First-principles data

We ran r2SCAN+rVV10 on amorphous Ge19Se81 (remark: a learned potential made the glass; its conductivities tend to be high) and found that its Cahill-Pohl minimum thermal conductivity at 300 K is 0.23 W/(m K), its Cahill-Pohl minimum thermal conductivity at high temperature is 0.23 W/(m K), its longitudinal speed of sound is 2.01 km/s and its transverse speed of sound is 1.06 km/s. We ran r2SCAN+rVV10 on amorphous C95H5 at 3.254 g/cm³ (remark: a learned potential made the glass; the glass is under strong stress) and found that its Cahill-Pohl minimum thermal conductivity at 300 K is 1.8 W/(m K), its Cahill-Pohl minimum thermal conductivity at high temperature is 6.4 W/(m K), its longitudinal speed of sound is 16.3 km/s and its transverse speed of sound is 10.4 km/s. When amorphous As28Ge8Se59S5 is calculated with r2SCAN+rVV10 (remark: a learned potential made the glass; its conductivities tend to be high), the Cahill-Pohl minimum thermal conductivity at 300 K is 0.26 W/(m K), the Cahill-Pohl minimum thermal conductivity at high temperature is 0.26 W/(m K), the longitudinal speed of sound is 2.16 km/s and the transverse speed of sound is 1.13 km/s. When amorphous Si67La28Al5 oxynitride with 19% N is calculated with r2SCAN+rVV10 (remark: a learned potential made the glass), the Cahill-Pohl minimum thermal conductivity at 300 K is 0.94 W/(m K), the Cahill-Pohl minimum thermal conductivity at high temperature is 1.1 W/(m K), the longitudinal speed of sound is 5.36 km/s and the transverse speed of sound is 2.87 km/s. When non-crystalline Ge–Si–Te (32 at.% Ge, 29 at.% Si and 39 at.% Te) is calculated with r2SCAN+rVV10 (remark: a learned potential made the glass; its conductivities tend to be high), the Cahill-Pohl minimum thermal conductivity at 300 K is 0.40 W/(m K), the Cahill-Pohl minimum thermal conductivity at high temperature is 0.41 W/(m K), the longitudinal speed of sound is 3.21 km/s and the transverse speed of sound is 1.85 km/s. When non-crystalline hafnium-titanium-oxygen (16.7 at.% Hf, 16.7 at.% Ti and 66.7 at.% O) is calculated with r2SCAN+rVV10 (remark: a learned potential made the glass), the Cahill-Pohl minimum thermal conductivity at 300 K is 1.0 W/(m K), the Cahill-Pohl minimum thermal conductivity at high temperature is 1.2 W/(m K), the longitudinal speed of sound is 5.32 km/s and the transverse speed of sound is 2.86 km/s. We ran r2SCAN+rVV10 on non-crystalline Zr₀.₅Bi₀.₃Pb₀.₂Ox (remark: a learned potential made the glass) and found that its Cahill-Pohl minimum thermal conductivity at 300 K is 0.60 W/(m K), its Cahill-Pohl minimum thermal conductivity at high temperature is 0.63 W/(m K), its longitudinal speed of sound is 3.50 km/s and its transverse speed of sound is 1.93 km/s. When non-crystalline indium zinc oxide (In₀.₆₆Zn₀.₃₄O₁.₃₃) is calculated with r2SCAN+rVV10 (remark: a learned potential made the glass), the Cahill-Pohl minimum thermal conductivity at 300 K is 0.85 W/(m K), the Cahill-Pohl minimum thermal conductivity at high temperature is 0.94 W/(m K), the longitudinal speed of sound is 4.76 km/s and the transverse speed of sound is 2.34 km/s. We ran r2SCAN+rVV10 on non-crystalline Sn₀.₆₁Zn₀.₂Hf₀.₁₉Ox (remark: a learned potential made the glass) and found that its Cahill-Pohl minimum thermal conductivity at 300 K is 0.96 W/(m K), its Cahill-Pohl minimum thermal conductivity at high temperature is 1.1 W/(m K), its longitudinal speed of sound is 5.06 km/s and its transverse speed of sound is 2.66 km/s. We ran r2SCAN+rVV10 on non-crystalline Ge–Te–Se (33 at.% Ge, 61 at.% Te and 6 at.% Se) (remark: a learned potential made the glass; its conductivities tend to be high) and found that its Cahill-Pohl minimum thermal conductivity at 300 K is 0.26 W/(m K), its Cahill-Pohl minimum thermal conductivity at high temperature is 0.26 W/(m K), its longitudinal speed of sound is 2.29 km/s and its transverse speed of sound is 1.27 km/s. We ran r2SCAN+rVV10 on amorphous Si62Al27Ca11 oxynitride with 37% N (remark: a learned potential made the glass) and found that its Cahill-Pohl minimum thermal conductivity at 300 K is 1.4 W/(m K), its Cahill-Pohl minimum thermal conductivity at high temperature is 1.8 W/(m K), its longitudinal speed of sound is 7.81 km/s and its transverse speed of sound is 4.42 km/s. When non-crystalline Al₀.₆₅Ta₀.₃₅Ox is calculated with r2SCAN+rVV10 (remark: a learned potential made the glass), the Cahill-Pohl minimum thermal conductivity at 300 K is 1.0 W/(m K), the Cahill-Pohl minimum thermal conductivity at high temperature is 1.2 W/(m K), the longitudinal speed of sound is 5.46 km/s and the transverse speed of sound is 3.00 km/s. When non-crystalline Si:H (24 at.% H, 2.041 g/cc) is calculated with r2SCAN+rVV10 (remark: a learned potential made the glass), the Cahill-Pohl minimum thermal conductivity at 300 K is 1.0 W/(m K), the Cahill-Pohl minimum thermal conductivity at high temperature is 1.2 W/(m K), the longitudinal speed of sound is 6.89 km/s and the transverse speed of sound is 4.01 km/s. When non-crystalline Sb–Te (56 at.% Sb and 44 at.% Te) is calculated with r2SCAN+rVV10 (remark: a learned potential made the glass; its conductivities tend to be high), the Cahill-Pohl minimum thermal conductivity at 300 K is 0.25 W/(m K), the Cahill-Pohl minimum thermal conductivity at high temperature is 0.25 W/(m K), the longitudinal speed of sound is 2.28 km/s and the transverse speed of sound is 1.23 km/s. We ran r2SCAN+rVV10 on amorphous Al52Hf38Si10 oxynitride with 50% N (remark: a learned potential made the glass) and found that its Cahill-Pohl minimum thermal conductivity at 300 K is 1.1 W/(m K), its Cahill-Pohl minimum thermal conductivity at high temperature is 1.3 W/(m K), its longitudinal speed of sound is 5.99 km/s and its transverse speed of sound is 3.18 km/s. We ran r2SCAN+rVV10 on non-crystalline Ge–As–Se (13 at.% Ge, 35 at.% As and 52 at.% Se) (remark: a learned potential made the glass; its conductivities tend to be high) and found that its Cahill-Pohl minimum thermal conductivity at 300 K is 0.27 W/(m K), its Cahill-Pohl minimum thermal conductivity at high temperature is 0.27 W/(m K), its longitudinal speed of sound is 2.25 km/s and its transverse speed of sound is 1.20 km/s. When non-crystalline Si–Se (48 at.% Si and 52 at.% Se) is calculated with r2SCAN+rVV10 (remark: a learned potential made the glass; its conductivities tend to be high), the Cahill-Pohl minimum thermal conductivity at 300 K is 0.41 W/(m K), the Cahill-Pohl minimum thermal conductivity at high temperature is 0.43 W/(m K), the longitudinal speed of sound is 3.30 km/s and the transverse speed of sound is 1.89 km/s. When non-crystalline As–Se (44 at.% As and 56 at.% Se) is calculated with r2SCAN+rVV10 (remark: a learned potential made the glass; its conductivities tend to be high), the Cahill-Pohl minimum thermal conductivity at 300 K is 0.26 W/(m K), the Cahill-Pohl minimum thermal conductivity at high temperature is 0.27 W/(m K), the longitudinal speed of sound is 2.19 km/s and the transverse speed of sound is 1.16 km/s. We ran r2SCAN+rVV10 on non-crystalline Sb–Te–S (59 at.% Sb, 12 at.% Te and 29 at.% S) (remark: a learned potential made the glass; its conductivities tend to be high) and found that its Cahill-Pohl minimum thermal conductivity at 300 K is 0.28 W/(m K), its Cahill-Pohl minimum thermal conductivity at high temperature is 0.29 W/(m K), its longitudinal speed of sound is 2.43 km/s and its transverse speed of sound is 1.32 km/s. We ran r2SCAN+rVV10 on non-crystalline Ge–Te (28 at.% Ge and 72 at.% Te) (remark: a learned potential made the glass; its conductivities tend to be high) and found that its Cahill-Pohl minimum thermal conductivity at 300 K is 0.24 W/(m K), its Cahill-Pohl minimum thermal conductivity at high temperature is 0.25 W/(m K), its longitudinal speed of sound is 2.26 km/s and its transverse speed of sound is 1.22 km/s. We ran r2SCAN+rVV10 on non-crystalline B–N (74 at.% B and 26 at.% N, 3.061 g/cc) (remark: a learned potential made the glass; the glass is under strong stress) and found that its Cahill-Pohl minimum thermal conductivity at 300 K is 1.9 W/(m K), its Cahill-Pohl minimum thermal conductivity at high temperature is 5.3 W/(m K), its longitudinal speed of sound is 14.6 km/s and its transverse speed of sound is 8.99 km/s. When non-crystalline Si-La-O-N (cation ratio Si:La = 66:34, N/(N+O) = 0.26) is calculated with r2SCAN+rVV10 (remark: a learned potential made the glass), the Cahill-Pohl minimum thermal conductivity at 300 K is 0.98 W/(m K), the Cahill-Pohl minimum thermal conductivity at high temperature is 1.1 W/(m K), the longitudinal speed of sound is 5.53 km/s and the transverse speed of sound is 2.98 km/s. We ran r2SCAN+rVV10 on non-crystalline Hf₀.₇₅Mg₀.₂₅Ox (remark: a learned potential made the glass) and found that its Cahill-Pohl minimum thermal conductivity at 300 K is 0.95 W/(m K), its Cahill-Pohl minimum thermal conductivity at high temperature is 1.1 W/(m K), its longitudinal speed of sound is 4.91 km/s and its transverse speed of sound is 2.56 km/s. When non-crystalline Si-Ba-O-N (cation ratio Si:Ba = 81:19, N/(N+O) = 0.77) is calculated with r2SCAN+rVV10 (remark: a learned potential made the glass), the Cahill-Pohl minimum thermal conductivity at 300 K is 1.2 W/(m K), the Cahill-Pohl minimum thermal conductivity at high temperature is 1.4 W/(m K), the longitudinal speed of sound is 6.75 km/s and the transverse speed of sound is 3.78 km/s. We ran r2SCAN+rVV10 on non-crystalline silicon-carbon-nitrogen (21 at.% Si, 63 at.% C and 16 at.% N, 2.196 g/cc) (remark: a learned potential made the glass) and found that its Cahill-Pohl minimum thermal conductivity at 300 K is 1.5 W/(m K), its Cahill-Pohl minimum thermal conductivity at high temperature is 2.3 W/(m K), its longitudinal speed of sound is 9.79 km/s and its transverse speed of sound is 5.77 km/s. When non-crystalline Nb₀.₃₅Ta₀.₂₄Ti₀.₁₆Te₀.₂₅Ox is calculated with r2SCAN+rVV10 (remark: a learned potential made the glass), the Cahill-Pohl minimum thermal conductivity at 300 K is 0.78 W/(m K), the Cahill-Pohl minimum thermal conductivity at high temperature is 0.84 W/(m K), the longitudinal speed of sound is 4.11 km/s and the transverse speed of sound is 2.36 km/s. We ran r2SCAN+rVV10 on non-crystalline Sn₀.₆In₀.₂W₀.₂Ox (remark: a learned potential made the glass) and found that its Cahill-Pohl minimum thermal conductivity at 300 K is 0.88 W/(m K), its Cahill-Pohl minimum thermal conductivity at high temperature is 0.97 W/(m K), its longitudinal speed of sound is 4.65 km/s and its transverse speed of sound is 2.49 km/s. When non-crystalline Si-Zr-Mg-O-N (cation ratio Si:Zr:Mg = 66:19:15, N/(N+O) = 0.35) is calculated with r2SCAN+rVV10 (remark: a learned potential made the glass), the Cahill-Pohl minimum thermal conductivity at 300 K is 1.3 W/(m K), the Cahill-Pohl minimum thermal conductivity at high temperature is 1.6 W/(m K), the longitudinal speed of sound is 6.97 km/s and the transverse speed of sound is 3.94 km/s. When non-crystalline SiKTiOx (Si:K:Ti = 81:13:6) is calculated with r2SCAN+rVV10 (remark: a learned potential made the glass; the cells have voids), the Cahill-Pohl minimum thermal conductivity at 300 K is 0.94 W/(m K), the Cahill-Pohl minimum thermal conductivity at high temperature is 1.1 W/(m K), the longitudinal speed of sound is 5.29 km/s and the transverse speed of sound is 3.20 km/s. When non-crystalline Ge–Te–Se (30 at.% Ge, 22 at.% Te and 48 at.% Se) is calculated with r2SCAN+rVV10 (remark: a learned potential made the glass; its conductivities tend to be high), the Cahill-Pohl minimum thermal conductivity at 300 K is 0.25 W/(m K), the Cahill-Pohl minimum thermal conductivity at high temperature is 0.26 W/(m K), the longitudinal speed of sound is 2.17 km/s and the transverse speed of sound is 1.23 km/s. We ran r2SCAN+rVV10 on amorphous Bi50La50 oxide (remark: a learned potential made the glass) and found that its Cahill-Pohl minimum thermal conductivity at 300 K is 0.49 W/(m K), its Cahill-Pohl minimum thermal conductivity at high temperature is 0.51 W/(m K), its longitudinal speed of sound is 3.13 km/s and its transverse speed of sound is 1.63 km/s. When non-crystalline As–Sb–Se (5 at.% As, 60 at.% Sb and 35 at.% Se) is calculated with r2SCAN+rVV10 (remark: a learned potential made the glass; its conductivities tend to be high), the Cahill-Pohl minimum thermal conductivity at 300 K is 0.30 W/(m K), the Cahill-Pohl minimum thermal conductivity at high temperature is 0.30 W/(m K), the longitudinal speed of sound is 2.51 km/s and the transverse speed of sound is 1.37 km/s.